Formula	Symmetry	Theory	Highest infrared-active longitudinal optical mode frequency [cm⁻¹]
orthorhombic Ba5(BO3)3Br	C2221	r2SCAN meta-GGA	1315
cubic Ni2Sc2O7	Fd-3m	r2SCAN+U	725
orthorhombic CHKN2 (monopotassium cyanamide)	P212121	r2SCAN and r2SCAN+rVV10	3309
orthorhombic Zn(H2PO2)2 (zinc phosphinate)	Pmma	r2SCAN and r2SCAN+rVV10	2459
triclinic Se2S	P1	r2SCAN and r2SCAN+rVV10	377
rhombohedral MgZnTeSe	R3m	r2SCAN and r2SCAN+rVV10	305
rhombohedral CaFe2O(BO3)2	R32	r2SCAN+U and HSE06	1372
CaLa2FeO6	C2/m	r2SCAN+U and HSE06	709
CuInHfS3	Cmcm	r2SCAN meta-GGA	323
cubic Ba2ZrTiO6	Fm-3m	r2SCAN meta-GGA	681
C20H10CoN12	P-1	r2SCAN+rVV10 and HSE06	3209
Cu2MgGeSe4	I-42m	r2SCAN meta-GGA	303